Calculated properties

DFT-PBEsol run on Fe₃Ir₈ in C2/m, (100) surface plane, 4.1 Å thick finished: electron work function = 5.30 eV
HSE03 run on GaAlAsSb in R3m, (11-20) surface, 8.4 Å film finished: theoretical Eg = 1.28 eV